Calculated properties

Cs7Fe2F11 (space group Cmmm), element: Fe by PBEsol+U+V (U and V by linear response) -> PBEsol+U+V max. site moment 3.45 μ_B
Ru2CuBe3 (space group P-3m1) by r2SCAN -> formation enthalpy -0.24 eV atom⁻¹
K5UP4 (space group Cmc21) by PBE -> density 2.36 g/cc, energy above the convex hull of competing phases 220 meV per atom, cohesive energy 2.72 eV atom⁻¹, N(E_F) 0.55 per eV per atom
Li5MgSnSb (space group R3m) by r2SCAN+rVV10 -> formation enthalpy -0.55 eV atom⁻¹